- Zr3Co4Ge2Si2 (space group Immm): r2SCAN density of states within about 0.4 eV of the Fermi level 0.634 states/eV per atom
- tetragonal BCr<sub>2</sub>, O<sub>B</sub>, 25% O: WC density of states within about 0.4 eV of the Fermi level 0.962 states/eV per atom
- tetragonal Fe<sub>2</sub>PdPtSi<sub>2</sub> (space group P4mm): rMS-RPBEl density of states within about 0.4 eV of the Fermi level 0.578 states/eV per atom, spin polarisation near the Fermi level -67.07 %, largest spin moment on one atom 2.026 μB
- orthorhombic La<sub>2</sub>PdSi<sub>3</sub> (space group Fmmm): rev-vdW-DF2 density of states within about 0.4 eV of the Fermi level 0.449 states/eV per atom
- Sn2Ge5 (space group Cm), B substituting for Ge (site 3 of 10), 1 in 30: HSE06 density of states within about 0.4 eV of the Fermi level 0.085 states/eV per atom
- tetragonal CoIr<sub>2</sub>Ru (space group I-4m2), neutral Vac<sub>Co</sub>, 32-atom cell: r2SCAN density of states within about 0.4 eV of the Fermi level 1.187 states/eV per atom
- tetragonal Pd<sub>5</sub>Sn<sub>7</sub> (space group I4mm), neutral Vac<sub>Pd</sub> (10-fold site), 36-atom cell: r2SCAN density of states within about 0.4 eV of the Fermi level 0.356 states/eV per atom
- Ag3Pd2Sn (space group C2): LDA density of states within about 0.4 eV of the Fermi level 0.371 states/eV per atom